First-principles data

Crystal & Symmetry & Method & Result & lab value \\
\hline
Li₃MgAlTe₄ & Pnma, #62 & r2SCAN meta-GGA & density 3.90 g/cm3; E_hull (compound itself excluded from the hull) 33 meV per atom; energy of cohesion 3.11 eV atom⁻¹ & - \\
ReOs & Pmma, #51 & GGA-PBE & density 21.44 g/cm3; energy of cohesion 8.22 eV atom⁻¹; Fermi-level density of states 0.69 per eV per atom & - \\
Na₂MgCl₄ & Pbam, #55 & r2SCAN meta-GGA & density 2.27 g/cm3; E_hull (compound itself excluded from the hull) 8 meV per atom; energy of cohesion 3.42 eV atom⁻¹ & - \\
NaInO₂ & R3̄m, #166 & r2SCAN meta-GGA & density 5.72 g/cm3; E_hull (compound itself excluded from the hull) -173 meV per atom; energy of cohesion 4.16 eV atom⁻¹ & - \\
KHgF₃ & R3m, #160 & r2SCAN meta-GGA & density 5.09 g/cm3; energy of cohesion 2.94 eV atom⁻¹ & - \\
TlNi₂S₂ & I4/mmm, #139 & GGA-PBE & density 6.86 g/cm3; E_hull (compound itself excluded from the hull) 41 meV per atom; energy of cohesion 3.86 eV atom⁻¹; Fermi-level density of states 0.94 per eV per atom & - \\
sulvanite Cu₃VS₄ & - & r2SCAN+rVV10 & density 4.04 g/cm3; E_hull (compound itself excluded from the hull) -98 meV per atom; energy of cohesion 4.40 eV atom⁻¹ & density = 3.92 g/cm³ (sulvanite, calculated from unit cell, X-ray) \\
YPS & Pnma, #62 & r2SCAN meta-GGA & density 4.27 g/cm3; E_hull (compound itself excluded from the hull) 17 meV per atom; energy of cohesion 5.27 eV atom⁻¹; Fermi-level density of states 0.00 per eV per atom & - \\
KCu₃S₂ & C2/m, #12 & r2SCAN meta-GGA & density 4.31 g/cm3; energy of cohesion 3.62 eV atom⁻¹ & KCu3S2 (CsAg3S2 type, C2/m): density = 4.46 g/cm³ (X-ray density, X-ray diffraction) \\
YWN3 & Ima2 & r2SCAN meta-GGA & density 8.65 g/cm3; energy of cohesion 6.44 eV atom⁻¹ & - \\
Ac₂AgAu & Fm3̄m, #225 & GGA-PBE & density 10.32 g/cm3; E_hull (compound itself excluded from the hull) 27 meV per atom; energy of cohesion 3.76 eV atom⁻¹; Fermi-level density of states 0.64 per eV per atom & - \\
CoGeAs & Pmn2₁, #31 & r2SCAN meta-GGA & density 7.60 g/cm3; E_hull (compound itself excluded from the hull) 70 meV per atom; energy of cohesion 3.93 eV atom⁻¹; Fermi-level density of states 0.30 per eV per atom & - \\